Computed values

## tetragonal Bi2InO4Br (P4/mmm)
r2SCAN meta-GGA results
electron mass (in the ab plane): 0.22 m_e
electron mass (along c): 0.46 m_e

## orthorhombic Sc2CrSbO8 (Cmmm)
r²SCAN+U results
elastic constant (C11): 457 GPa
elastic constant (C12): 32.0 GPa
elastic constant (C13): 156 GPa
elastic constant (C22): 364 GPa
elastic constant (C23): 111 GPa
elastic constant (C33): 403 GPa

## monoclinic K2Zn3RhF12 (C2/m)
r2SCAN meta-GGA results
resistivity times mean free path along worst axis: 578 ×10⁻¹⁶ Ω m²
spin polarisation of current: -24 %

## trigonal silver aluminium selenide (P3m1)
r2SCAN meta-GGA results
distance to the next valence band: 0.09 eV

## triclinic silver ditungstate (P-1)
HSE06 hybrid DFT results
calculated band gap: 2.86 eV

## CaPt3In6 (P21/m)
r2SCAN meta-GGA results
field gradient Vzz (Ca): 2.85 ×10²¹ V/m²
field gradient's asymmetry (Ca): 0.22
quadrupole coupling size (Ca): 2.81 MHz
highest NQR line (Ca): 0.599 MHz

## rhombohedral NaZr2AsTe2 (R-3m)
r²SCAN+rVV10 results
electrons per atom (filled shells, Te 5s): 1.7
band centre from the Fermi level (filled shells, Te 5s): -11.63 eV
electrons per atom (filled shells, Te 5p): 4.7
band centre from the Fermi level (filled shells, Te 5p): -3.24 eV

## cubic BaLaAl4 (F-43m)
r2SCAN meta-GGA results
field gradient Vzz (Ba): 0.00 ×10²¹ V/m²
field gradient Vzz (La): 0.00 ×10²¹ V/m²
field gradient Vzz (Al): 1.20 ×10²¹ V/m²
field gradient's asymmetry (Al): 0.00
quadrupole coupling size (Al): 4.25 MHz
highest NQR line (Al): 1.27 MHz